Computed values

Q: What does r²SCAN on r²SCAN+rVV10 geometries give for the reaction Si-O + HCl → Si-Cl + H-O of one molecule with one Si-O bond in BPSG oxide with atomic ratios B/Si = 3/14 and P/Si = 2/14 (simulation cell Si28B6P4O75) (one typical bond, r = 1.61 Å, θ(Si–O–Si) = 147°, nearest neighbors of attacked Si: 4 O, of leaving O: 2 Si) (remark: barely checked against measurements; the glass is a bond-switching model; probably about 0.2 eV too low, to judge by coupled cluster on molecules; the highest of 2 saddles)?
A: The transition-state energy (relative to the free gas and the empty glass) is 1.81 eV and the activation barrier (from the molecule's lowest state beside the bond) is 1.96 eV.

Task: estimate the RPBE//rev-vdW-DF2 result for the reaction Ru(dmbd)(CO)3* → Ru(CO)3* + dmbd* on Ru(10-15) precovered with 5.9 CO per nm² (1.69 nm² cell, dmbd: 2,3-dimethylbutadiene) (remark: the clean surface was searched harder than the layer; no saddle was found on the path).
Answer: energy of the proposed path's top less that on the clean surface, both relative to the gas 1.79 eV

Task: estimate the harmonic transition-state theory on optB88-vdW//rev-vdW-DF2 result for decomposition of adsorbed SiClN(CH3)2 to adsorbed N(CH3)2 and adsorbed SiCl on Co/Si-terminated CoSi2(110) (remark: the same calculation in rev-vdW-DF2 missed its lab check on barriers).
Answer: log10 of the forward rate constant in s⁻¹ (200 °C) 8.5, log10 of the forward rate constant in s⁻¹ (300 °C) 9.4, log10 of the forward rate constant in s⁻¹ (400 °C) 10.0 and log10 of the backward rate constant in s⁻¹ (300 °C, per site at unit coverages) 4.2

Task: estimate the rev-vdW-DF2//r²SCAN+rVV10 result for the reaction GaCl2* → GaCl* + Cl* (decomposition of an adsorbed fragment; the group's Cl moves to a surface In atom that is three or more bonds from its site, and its Ga atom bonds to a surface N atom that is two bonds from its site) at two bonded surface atoms (In-H and N-GaCl2) on otherwise clean InN(10-10) (1.61 nm² cell) (remark: not checked against measurements; the initial surface has a lower form; the surface rearranged as it relaxed).
Answer: reaction energy -0.60 eV

Task: estimate the HSE06 on r²SCAN geometries result for an O atom (bonded to 4 Zn at 1.90 to 2.10 Å) in amorphous In-Ga-Zn oxide (In:Ga:Zn = 2:1:3) (defect-free, quenched sample 4) (remark: such values missed their lab check; a learned potential made the glass).
Answer: quadrupole coupling C_Q of ¹⁷O 4.31 MHz

Task: estimate the RPBE//rev-vdW-DF2 result for the reaction Cu(P(CH3)3)(acac)(g) + 7/2 O3(g) → Cu(s) + CH3C(O)CHCO(g) + P(CH3)3(g) + CO2(g) + 7/2 O2(g) + 3/2 H2O(g) (acac: acetylacetonate) (remark: this method missed its lab check, putting depositions too far uphill).
Answer: electronic reaction energy -11.07 eV, reaction free energy with each gas at 1 bar (200 °C) -13.65 eV, reaction free energy with each gas at 1 bar (300 °C) -14.17 eV and reaction free energy with each gas at 1 bar (400 °C) -14.69 eV

Task: estimate the r²SCAN+rVV10 result for the reaction N-AlMe2* + NH2 → N-AlMe(CH2)* + NH3 (hydrogen abstraction by a radical; following N-H* + AlMe3 → N-AlMe2* + CH4; the grafted Al is bonded to one N and one NH2 of the surface) on (NH2 + H)/AlN(10-10) at a coverage of one NH2 on each surface Al and one H on each surface N (in-plane supercell area of 0.93 nm²) (remark: not checked against measurements).
Answer: activation barrier (from the adsorbed state) 0.32 eV

Task: estimate the B3LYP-D4/C-PCM result for the aqueous cleavage of the Si-O bond of Si(OH)3-OSi(OH)2F (a cluster model of SiO2) by HF (3 further explicit waters, etchant at 1 mol/L, associative path) (remark: this method missed its lab check).
Answer: Gibbs energy rise at 25 °C (between the two points that set ωB97M-V's barrier) 47.9 kJ/mol